Calculated properties

gaseous InMe3(NH3), name: amminetrimethylindium
functional: G0W0@ωB97X-D3(BJ)//ωB97X-D3(BJ)
binding energy of occupied level 1, counted from the highest, with levels of like energy grouped: 8.6 eV

gaseous FeI(CO), name: carbonyliodoiron
functional: G0W0@ωB97X-D3(BJ)//ωB97X-D3(BJ)
remark: not checked against measurements
binding energy of occupied level 1, counted from the highest, with levels of like energy grouped: 8.4 eV
binding energy of occupied level 2, counted from the highest, with levels of like energy grouped: 9.0 eV
binding energy of occupied level 3, counted from the highest, with levels of like energy grouped: 9.5 eV
binding energy of occupied level 4, counted from the highest, with levels of like energy grouped: 10.1 eV
binding energy of occupied level 5, counted from the highest, with levels of like energy grouped: 10.3 eV
binding energy of occupied level 6, counted from the highest, with levels of like energy grouped: 11.0 eV

gaseous ReH4, name: rhenium tetrahydride
functional: G0W0@ωB97X-D3(BJ)//ωB97X-D3(BJ)
remark: not checked against measurements
binding energy of occupied level 1, counted from the highest, with levels of like energy grouped: 7.8 eV
binding energy of occupied level 2, counted from the highest, with levels of like energy grouped: 8.4 eV
binding energy of occupied level 3, counted from the highest, with levels of like energy grouped: 9.5 eV
binding energy of occupied level 4, counted from the highest, with levels of like energy grouped: 12.1 eV
binding energy of occupied level 5, counted from the highest, with levels of like energy grouped: 12.3 eV
binding energy of occupied level 6, counted from the highest, with levels of like energy grouped: 13.3 eV

gaseous ZnMe(GeH3), name: (germyl)(methyl)zinc
functional: G0W0@ωB97X-D3(BJ)//ωB97X-D3(BJ)
binding energy of occupied level 1, counted from the highest, with levels of like energy grouped: 9.2 eV

gaseous TeMe(NCO), name: (isocyanato)(methyl)tellurium
functional: G0W0@ωB97X-D3(BJ)//ωB97X-D3(BJ)
binding energy of occupied level 1, counted from the highest, with levels of like energy grouped: 8.2 eV

gaseous GeF, name: fluorogermylidyne radical
functional: G0W0@ωB97X-D3(BJ)//ωB97X-D3(BJ)
remark: not checked against measurements
binding energy of occupied level 1, counted from the highest, with levels of like energy grouped: 7.5 eV
binding energy of occupied level 2, counted from the highest, with levels of like energy grouped: 12.6 eV
binding energy of occupied level 3, counted from the highest, with levels of like energy grouped: 13.4 eV
binding energy of occupied level 4, counted from the highest, with levels of like energy grouped: 14.6 eV
binding energy of occupied level 5, counted from the highest, with levels of like energy grouped: 14.9 eV
binding energy of occupied level 6, counted from the highest, with levels of like energy grouped: 17.4 eV

gaseous BHF2, name: difluoroborane
functional: G0W0@ωB97X-D3(BJ)//ωB97X-D3(BJ)
binding energy of occupied level 1, counted from the highest, with levels of like energy grouped: 14.5 eV
binding energy of occupied level 2, counted from the highest, with levels of like energy grouped: 16.2 eV
binding energy of occupied level 3, counted from the highest, with levels of like energy grouped: 17.8 eV
binding energy of occupied level 4, counted from the highest, with levels of like energy grouped: 18.5 eV
binding energy of occupied level 5, counted from the highest, with levels of like energy grouped: 19.1 eV

gaseous BeF, name: beryllium monofluoride
functional: G0W0@ωB97X-D3(BJ)//ωB97X-D3(BJ)
remark: not checked against measurements
binding energy of occupied level 1, counted from the highest, with levels of like energy grouped: 9.1 eV
binding energy of occupied level 2, counted from the highest, with levels of like energy grouped: 15.5 eV
binding energy of occupied level 3, counted from the highest, with levels of like energy grouped: 17.1 eV
binding energy of occupied level 4, counted from the highest, with levels of like energy grouped: 36.6 eV

gaseous Hf(NEtMe)3, name: tris(ethylmethylamido)hafnium
functional: G0W0@ωB97X-D3(BJ)//ωB97X-D3(BJ)
remark: not checked against measurements
binding energy of occupied level 1, counted from the highest, with levels of like energy grouped: 5.4 eV
binding energy of occupied level 2, counted from the highest, with levels of like energy grouped: 7.9 eV
binding energy of occupied level 3, counted from the highest, with levels of like energy grouped: 8.3 eV
binding energy of occupied level 4, counted from the highest, with levels of like energy grouped: 10.8 eV
binding energy of occupied level 5, counted from the highest, with levels of like energy grouped: 11.2 eV
binding energy of occupied level 6, counted from the highest, with levels of like energy grouped: 12.4 eV

gaseous SbMe3, name: trimethylantimony
functional: G0W0@ωB97X-D3(BJ)//ωB97X-D3(BJ)
binding energy of occupied level 1, counted from the highest, with levels of like energy grouped: 8.5 eV

gaseous ZrCp, name: (cyclopentadienyl)zirconium
functional: G0W0@ωB97X-D3(BJ)//ωB97X-D3(BJ)
remark: not checked against measurements; a ground state's spin is unsure
binding energy of occupied level 1, counted from the highest, with levels of like energy grouped: 5.5 eV
binding energy of occupied level 2, counted from the highest, with levels of like energy grouped: 5.8 eV
binding energy of occupied level 3, counted from the highest, with levels of like energy grouped: 8.8 eV
binding energy of occupied level 4, counted from the highest, with levels of like energy grouped: 9.2 eV
binding energy of occupied level 5, counted from the highest, with levels of like energy grouped: 12.9 eV
binding energy of occupied level 6, counted from the highest, with levels of like energy grouped: 13.0 eV

gaseous HfF(NH2), name: amidofluorohafnium
functional: G0W0@ωB97X-D3(BJ)//ωB97X-D3(BJ)
remark: not checked against measurements; the spin-orbit correction may lower a closed shell slightly too much
binding energy of occupied level 1, counted from the highest, with levels of like energy grouped: 7.0 eV
binding energy of occupied level 2, counted from the highest, with levels of like energy grouped: 10.6 eV
binding energy of occupied level 3, counted from the highest, with levels of like energy grouped: 13.6 eV
binding energy of occupied level 4, counted from the highest, with levels of like energy grouped: 14.8 eV
binding energy of occupied level 5, counted from the highest, with levels of like energy grouped: 15.3 eV
binding energy of occupied level 6, counted from the highest, with levels of like energy grouped: 16.9 eV

gaseous CoCp(C2Me2)(CO), name: (2-butyne)(carbonyl)(cyclopentadienyl)cobalt
functional: G0W0@ωB97X-D3(BJ)//ωB97X-D3(BJ)
remark: not checked against measurements
binding energy of occupied level 1, counted from the highest, with levels of like energy grouped: 7.1 eV
binding energy of occupied level 2, counted from the highest, with levels of like energy grouped: 7.4 eV
binding energy of occupied level 3, counted from the highest, with levels of like energy grouped: 7.5 eV
binding energy of occupied level 4, counted from the highest, with levels of like energy grouped: 7.8 eV
binding energy of occupied level 5, counted from the highest, with levels of like energy grouped: 9.3 eV
binding energy of occupied level 6, counted from the highest, with levels of like energy grouped: 9.4 eV

gaseous MoMe2, name: dimethylmolybdenum
functional: G0W0@ωB97X-D3(BJ)//ωB97X-D3(BJ)
remark: not checked against measurements
binding energy of occupied level 1, counted from the highest, with levels of like energy grouped: 7.6 eV
binding energy of occupied level 2, counted from the highest, with levels of like energy grouped: 7.9 eV
binding energy of occupied level 3, counted from the highest, with levels of like energy grouped: 8.2 eV
binding energy of occupied level 4, counted from the highest, with levels of like energy grouped: 9.5 eV
binding energy of occupied level 5, counted from the highest, with levels of like energy grouped: 9.8 eV
binding energy of occupied level 6, counted from the highest, with levels of like energy grouped: 9.9 eV

gaseous Ru(EtCp)Me(CO)2, name: dicarbonyl(ethylcyclopentadienyl)(methyl)ruthenium
functional: G0W0@ωB97X-D3(BJ)//ωB97X-D3(BJ)
remark: not checked against measurements
binding energy of occupied level 1, counted from the highest, with levels of like energy grouped: 8.2 eV
binding energy of occupied level 2, counted from the highest, with levels of like energy grouped: 8.2 eV
binding energy of occupied level 3, counted from the highest, with levels of like energy grouped: 8.9 eV
binding energy of occupied level 4, counted from the highest, with levels of like energy grouped: 9.5 eV
binding energy of occupied level 5, counted from the highest, with levels of like energy grouped: 9.9 eV
binding energy of occupied level 6, counted from the highest, with levels of like energy grouped: 10.4 eV

gaseous SrI2, name: strontium diiodide
functional: G0W0@ωB97X-D3(BJ)//ωB97X-D3(BJ)
binding energy of occupied level 1, counted from the highest, with levels of like energy grouped: 9.4 eV

gaseous InMe(dmae), name: (2-dimethylaminoethoxo)(methyl)indium
functional: G0W0@ωB97X-D3(BJ)//ωB97X-D3(BJ)
remark: not checked against measurements
binding energy of occupied level 1, counted from the highest, with levels of like energy grouped: 6.7 eV
binding energy of occupied level 2, counted from the highest, with levels of like energy grouped: 8.8 eV
binding energy of occupied level 3, counted from the highest, with levels of like energy grouped: 9.0 eV
binding energy of occupied level 4, counted from the highest, with levels of like energy grouped: 9.4 eV
binding energy of occupied level 5, counted from the highest, with levels of like energy grouped: 9.8 eV
binding energy of occupied level 6, counted from the highest, with levels of like energy grouped: 10.0 eV

gaseous TaOF2, name: difluorooxotantalum
functional: G0W0@ωB97X-D3(BJ)//ωB97X-D3(BJ)
remark: not checked against measurements
binding energy of occupied level 1, counted from the highest, with levels of like energy grouped: 9.4 eV
binding energy of occupied level 2, counted from the highest, with levels of like energy grouped: 12.5 eV
binding energy of occupied level 3, counted from the highest, with levels of like energy grouped: 12.9 eV
binding energy of occupied level 4, counted from the highest, with levels of like energy grouped: 12.9 eV
binding energy of occupied level 5, counted from the highest, with levels of like energy grouped: 15.7 eV
binding energy of occupied level 6, counted from the highest, with levels of like energy grouped: 16.0 eV

gaseous SeI3, name: selenium triiodide
functional: G0W0@ωB97X-D3(BJ)//ωB97X-D3(BJ)
remark: not checked against measurements
binding energy of occupied level 1, counted from the highest, with levels of like energy grouped: 8.3 eV
binding energy of occupied level 2, counted from the highest, with levels of like energy grouped: 9.3 eV
binding energy of occupied level 3, counted from the highest, with levels of like energy grouped: 9.6 eV
binding energy of occupied level 4, counted from the highest, with levels of like energy grouped: 9.7 eV
binding energy of occupied level 5, counted from the highest, with levels of like energy grouped: 10.0 eV
binding energy of occupied level 6, counted from the highest, with levels of like energy grouped: 10.1 eV

gaseous Ga(iPr)3, name: triisopropylgallium
functional: G0W0@ωB97X-D3(BJ)//ωB97X-D3(BJ)
binding energy of occupied level 1, counted from the highest, with levels of like energy grouped: 8.6 eV

gaseous Ir(CO)(PMe3), name: carbonyl(trimethylphosphine)iridium
functional: G0W0@ωB97X-D3(BJ)//ωB97X-D3(BJ)
remark: not checked against measurements
binding energy of occupied level 1, counted from the highest, with levels of like energy grouped: 6.9 eV
binding energy of occupied level 2, counted from the highest, with levels of like energy grouped: 7.3 eV
binding energy of occupied level 3, counted from the highest, with levels of like energy grouped: 7.7 eV
binding energy of occupied level 4, counted from the highest, with levels of like energy grouped: 7.7 eV
binding energy of occupied level 5, counted from the highest, with levels of like energy grouped: 8.0 eV
binding energy of occupied level 6, counted from the highest, with levels of like energy grouped: 8.5 eV

gaseous RhO2, name: rhodium dioxide
functional: G0W0@ωB97X-D3(BJ)//ωB97X-D3(BJ)
remark: not checked against measurements
binding energy of occupied level 1, counted from the highest, with levels of like energy grouped: 9.9 eV
binding energy of occupied level 2, counted from the highest, with levels of like energy grouped: 11.5 eV
binding energy of occupied level 3, counted from the highest, with levels of like energy grouped: 11.8 eV
binding energy of occupied level 4, counted from the highest, with levels of like energy grouped: 12.2 eV
binding energy of occupied level 5, counted from the highest, with levels of like energy grouped: 12.7 eV
binding energy of occupied level 6, counted from the highest, with levels of like energy grouped: 13.0 eV

gaseous PH3, name: phosphine
functional: G0W0@ωB97X-D3(BJ)//ωB97X-D3(BJ)
binding energy of occupied level 1, counted from the highest, with levels of like energy grouped: 10.6 eV
binding energy of occupied level 2, counted from the highest, with levels of like energy grouped: 13.9 eV

gaseous SnH2(tBu), name: (tert-butyl)dihydridotin
functional: G0W0@ωB97X-D3(BJ)//ωB97X-D3(BJ)
remark: not checked against measurements
binding energy of occupied level 1, counted from the highest, with levels of like energy grouped: 7.8 eV
binding energy of occupied level 2, counted from the highest, with levels of like energy grouped: 9.4 eV
binding energy of occupied level 3, counted from the highest, with levels of like energy grouped: 9.8 eV
binding energy of occupied level 4, counted from the highest, with levels of like energy grouped: 11.1 eV
binding energy of occupied level 5, counted from the highest, with levels of like energy grouped: 11.4 eV
binding energy of occupied level 6, counted from the highest, with levels of like energy grouped: 12.0 eV

gaseous ClF, name: chlorine monofluoride
functional: G0W0@ωB97X-D3(BJ)//ωB97X-D3(BJ)
binding energy of occupied level 1, counted from the highest, with levels of like energy grouped: 12.7 eV
binding energy of occupied level 2, counted from the highest, with levels of like energy grouped: 17.4 eV
binding energy of occupied level 3, counted from the highest, with levels of like energy grouped: 18.5 eV

gaseous Sn(nBu)Cl2, name: butyldichlorotin
functional: G0W0@ωB97X-D3(BJ)//ωB97X-D3(BJ)
remark: not checked against measurements
binding energy of occupied level 1, counted from the highest, with levels of like energy grouped: 8.7 eV
binding energy of occupied level 2, counted from the highest, with levels of like energy grouped: 10.5 eV
binding energy of occupied level 3, counted from the highest, with levels of like energy grouped: 11.0 eV
binding energy of occupied level 4, counted from the highest, with levels of like energy grouped: 11.3 eV
binding energy of occupied level 5, counted from the highest, with levels of like energy grouped: 11.6 eV
binding energy of occupied level 6, counted from the highest, with levels of like energy grouped: 11.9 eV

gaseous SnMe3(CH2tBu), name: trimethyl(neopentyl)tin
functional: G0W0@ωB97X-D3(BJ)//ωB97X-D3(BJ)
binding energy of occupied level 1, counted from the highest, with levels of like energy grouped: 9.4 eV

gaseous Al(SiH3), name: (silyl)aluminium
functional: G0W0@ωB97X-D3(BJ)//ωB97X-D3(BJ)
binding energy of occupied level 1, counted from the highest, with levels of like energy grouped: 7.7 eV

gaseous Si(tBu)F3, name: (tert-butyl)trifluorosilane
functional: G0W0@ωB97X-D3(BJ)//ωB97X-D3(BJ)
binding energy of occupied level 1, counted from the highest, with levels of like energy grouped: 11.3 eV
binding energy of occupied level 2, counted from the highest, with levels of like energy grouped: 12.5 eV
binding energy of occupied level 3, counted from the highest, with levels of like energy grouped: 13.7 eV
binding energy of occupied level 4, counted from the highest, with levels of like energy grouped: 14.2 eV
binding energy of occupied level 5, counted from the highest, with levels of like energy grouped: 15.4 eV
binding energy of occupied level 6, counted from the highest, with levels of like energy grouped: 15.5 eV

gaseous CuI2, name: copper diiodide
functional: G0W0@ωB97X-D3(BJ)//ωB97X-D3(BJ)
remark: not checked against measurements
binding energy of occupied level 1, counted from the highest, with levels of like energy grouped: 9.3 eV
binding energy of occupied level 2, counted from the highest, with levels of like energy grouped: 9.5 eV
binding energy of occupied level 3, counted from the highest, with levels of like energy grouped: 9.7 eV
binding energy of occupied level 4, counted from the highest, with levels of like energy grouped: 10.0 eV
binding energy of occupied level 5, counted from the highest, with levels of like energy grouped: 10.2 eV
binding energy of occupied level 6, counted from the highest, with levels of like energy grouped: 10.5 eV

gaseous Ni(C2H4)(CO), name: carbonyl(ethylene)nickel
functional: G0W0@ωB97X-D3(BJ)//ωB97X-D3(BJ)
remark: not checked against measurements
binding energy of occupied level 1, counted from the highest, with levels of like energy grouped: 7.3 eV
binding energy of occupied level 2, counted from the highest, with levels of like energy grouped: 7.5 eV
binding energy of occupied level 3, counted from the highest, with levels of like energy grouped: 7.9 eV
binding energy of occupied level 4, counted from the highest, with levels of like energy grouped: 7.9 eV
binding energy of occupied level 5, counted from the highest, with levels of like energy grouped: 11.0 eV
binding energy of occupied level 6, counted from the highest, with levels of like energy grouped: 13.1 eV

gaseous BBr2, name: boron dibromide
functional: G0W0@ωB97X-D3(BJ)//ωB97X-D3(BJ)
remark: not checked against measurements
binding energy of occupied level 1, counted from the highest, with levels of like energy grouped: 8.7 eV
binding energy of occupied level 2, counted from the highest, with levels of like energy grouped: 11.2 eV
binding energy of occupied level 3, counted from the highest, with levels of like energy grouped: 11.4 eV
binding energy of occupied level 4, counted from the highest, with levels of like energy grouped: 12.3 eV
binding energy of occupied level 5, counted from the highest, with levels of like energy grouped: 12.6 eV
binding energy of occupied level 6, counted from the highest, with levels of like energy grouped: 12.9 eV